First-principles data

Task: estimate the r2SCAN ΔSCF on r2SCAN+rVV10 geometries result for a surface O atom (bonded to H, and to C of the adsorbate; 1.3 Å above the adsorbate-free surface's top heavy atom) beside reacted CO (turned into CHO2 (with OH from the slab, on In and Zn)) on amorphous InGaZnO₄ with a surface OH density of 6.9 nm⁻² (surface concentration Γ = 0.86 nm⁻²) (remark: its lab check passed, but had no case like this; one small patch, and a learned potential made the glass; the surface is metastable, as it has a lower form; other products may be lower).
Answer: binding energy E_b of the oxygen 1s level with respect to the vacuum level of the surface without adsorbates (calibrated to one measured line) 539.06 eV, XPS chemical shift of O 1s from the substrate component 4.51 eV, ΔBE_initial(O 1s) vs. substrate peak 2.73 eV and ΔBE_final(O 1s) vs. substrate peak 1.78 eV

Task: estimate the GGA-PBEsol result for Ag at the (101̄1)[12̄10] symmetric tilt grain boundary of hcp Ru (1 solute atom per 0.66 nm²) (remark: only its sign in r2SCAN was checked against measurements).
Answer: free-surface minus interface segregation energy per solute atom (Rice-Wang, negative = embrittling), with the most stable site on either fracture surface -1.75 eV

Q: What does CCSD(T)-corrected RPA+rSE//r2SCAN+rVV10 give for SiH3(NMe2) adsorbed on amorphous SiO2 with 4.1 OH per nm² (coverage 0.69 per nm², intact) (remark: not checked against measurements; one small patch, and a learned potential made the glass; the surface is metastable, as it has a lower form)?
A: The adsorption energy, defined as E(adsorbate/surface) − E(surface) − E(free adsorbate) is -0.75 eV.

Task: estimate the HSE result for Mn on Hf's site in monoclinic HfO2 [P21/c] (charge 0, spin 3/2, about C1 symmetry).
Answer: total spin population on the Hf atoms 0.02 electrons, total spin population on the Mn atoms 3.10 electrons and total spin population on the O atoms -0.12 electrons

Q: What does r2SCAN+rVV10 give for the reaction H(surface) + HF(g) → F(surface) + H2(g) on Si(111):H, one H on each top Si atom, after substituting F for 7.8 H per nm² (1.15 nm² slab cell) (remark: this method missed its lab check on metals)?
A: The mean ΔE_rxn from zero up to this coverage is -0.98 eV and the avg. reaction energy, initial coverage 5.2 nm⁻², final coverage as stated is -0.93 eV.